Computed values

r2SCAN+rVV10 predicts that CF3/α-cristobalite SiO2(101), single-silanol density 4.9 nm⁻² (molecularly adsorbed at 0.61 per nm²) (remark: at best metastable, as a reacted form is lower in r2SCAN+rVV10) has a deformation energy of the surface of 0.01 eV, a deformation energy of the adsorbate of 0.00 eV, an interaction energy of the deformed adsorbate and surface of -0.29 eV, a nonlocal dispersion term of the adsorption energy of -0.16 eV, a zero-point energy change on adsorption of 0.01 eV and a highest harmonic wavenumber of the adsorbate of 1230 cm-1.